{"compound": "4H-SiC", "system": "O interstitial defect, 4H polytype, charge -2, C3v symmetry, atom: the defect's O, with 4 Si as neighbours", "method": "HSE06 at r²SCAN's lattice", "remark": "further local modes may be missing", "highest single-atom vibrational wavenumber with all other atoms frozen [1/cm]": 668}
{"compound": "vapor-phase SiH(OH) splitting into neutral SiH and OH fragments", "method": "CCSD(T)//ωB97X-D3(BJ)", "remark": "not checked against measurements", "bond dissociation energy (BDE) at 0 K [eV]": 5.13}